Computed values

crystal, symmetry, system, method, remark, result
HfLi2O6W, "R3, #146", "lead-on-lithium substitution (Pb_{Li}) (3-fold site), sublattice concentration 1/8", TPSS, doubtful, total spin magnetic moment of the cell 0.012 Bohr magnetons; largest single-site spin moment (m_max) 0.003 Bohr magnetons
α-SnSe, Pnma, "sheet, 1 layer", rev-vdW-DF2, doubtful, electron effective mass m* 0.12 m_e